DFT results

According to r2SCAN-D4/SMD//B3LYP-D4, aqueous Si–O cleavage of Si(OH)F2-OH by the HF/H3O⁺ pair (3 further explicit waters, etchant at 1 mol/L, its parts already together, associative path) (remark: this method missed its lab check; the change with temperature is unreliable) has a log10 of the Eyring rate constant per bond (s⁻¹) at 80 °C and 1 M preassociated etchant of 5.0. At the ωB97M-V//ωB97X-D3(BJ) level, the gas-phase dissociative electron attachment e⁻ + SiEt(OMe)3 → Si(OMe)3 + C2H5⁻ (remark: not checked against measurements) shows a 0 K thermochemical limit for the reaction of 4.28 eV. According to r2SCAN, an O atom (bonded to 3 In and 1 Ga; to 3 In without the defect; 3.56 Å from the defect) at interstitial H (charge -1; as a hydroxyl; nearest metals In at 2.4 Å, In at 2.5 Å, In at 2.6 Å, In at 2.7 Å and In at 2.9 Å) in In-Ga-Zn oxide (amorphous, 10:1:1 metal atomic ratio) (remark: such values missed their lab check; a learned potential made the glass; the structure isn't a minimum in HSE06; it may ionize in a larger cell; metals trap two of the electrons, and in HSE06 such forms are almost never as stable as charge +1; includes a lasting rearrangement of the glass) has a ¹⁷O quadrupolar coupling constant C_Q of -2.36 MHz and an asymmetry parameter η of the electric field gradient tensor of 0.86. According to HSE06 on r2SCAN+rVV10 geometries, polar orthorhombic (Pca21) Hf0.5Zr0.5O2 with Y on 6.25% of the cation sites and compensating vacancies on 1.56% of the O sites ((111) film at +2% biaxial strain, one quasi-random Hf15Zr15Y2O63 cell, uniform polarization reversal with oxygen crossing the cation planes, through Pbcm) (remark: not checked against measurements) has an activation barrier for ferroelectric switching of 186.9 meV per formula unit.